Calculated properties

At the TM level, Cs2KVBr6 (#225) (on the lattice of Cs2KVCl6) shows a magnetic moment per atom of 0.20 μ_B/atom.
According to HSE06 hybrid DFT, Sc2Se2Te (#71) (+1% biaxial strain in the (001) plane) has a calculated direct gap Eg,dir of 2.099 eV, a mh* (harmonic average over directions) of 0.257 m_0, a strain energy of 2.015 meV atom⁻¹ and a mean in-plane stress (negative in compression) of 1.182 GPa.
At the rev-vdW-DF2 level, GeFBr (#12) (remark: doubtful) shows a conduction-band effective mass of 0.60 m_0.
According to GGA-PBEsol, ordered LaTa0.5Nb0.5O4 (#5) (remark: doubtful) has a mh* (harmonic average over directions) of 2.099 m_0.
According to r2SCAN+rVV10, Nb2V2Cr6CoNi (#10) has a density of electronic states g(E) within roughly 0.4 eV on either side of the Fermi level of 1.240 states/eV per atom.
According to HSE06 hybrid DFT, Fe6In2SnPb3 (#44) (remark: not the ground state) has a calculated band-gap energy of 0.00 eV.
According to OFR2, Ba2FePtO6 (#225) (+1.6% biaxial strain in the (110) plane, other dimensions held) has a magnetic moment per atom of 0.60 μ_B/atom.
At the GGA-PBEsol level, MgCdHg4S6 (#8) (+1.6% uniaxial strain along [100]) shows a mh* (harmonic average over directions) of 0.158 m_0, a strain energy of 0.893 meV atom⁻¹ and a uniaxial stress (tension positive) of 0.762 GPa.